AuTh2Nb3O12 (C2/c) by HSE -> theoretical bandgap energy 3.34 eV
Ca3AuN (Pm-3m) by r²SCAN -> theoretical bandgap energy 0.00 eV
Ba2Hf2Si3O12 (P213) by HSE -> theoretical bandgap energy 6.23 eV
Pb$_2$SnO$_4$ (Pbam) by HSE06+D3 -> theoretical bandgap energy 3.14 eV